DFT (LDA) predicts that Mg5InY8Ga2 in Cmmm (short dopant–dopant distance) (remark: doubtful: it includes the strain energy of another functional's geometry) has an interaction energy of the pair (negative for attraction) of 0.147 eV.